With DFT-PBEsol, we obtain for tetragonal MgCeSn (I4/mmm) a lowest ω<sub>opt</sub>(Γ) (< 0 if imaginary) of 61.45 cm⁻¹.

With mBEEF, we obtain for orthorhombic Ba<sub>2</sub>Ca<sub>2</sub>ZnCdS<sub>6</sub> (Amm2) a cell volume per atom of 26 Å3/atom.

With SOGGA, we obtain for hexagonal Ni<sub>3</sub>Sn (P6<sub>3</sub>/mmc) an E<sub>form</sub> of -0.3 eV atom⁻¹. In the lab, it shows a formation enthalpy of -99.6 kJ/mol, or -0.258 eV/atom (LT, 298 K, nominal composition Ni0.74Sn0.26, tin solution calorimetry).

With DFT-r2SCAN, we obtain for trigonal B<sub>6</sub>SbP<sub>5</sub> (P31m) (remark: doubtful) a direction-averaged optical dielectric constant of 9.295 and a directionally averaged long-wavelength refractive index of 3.049.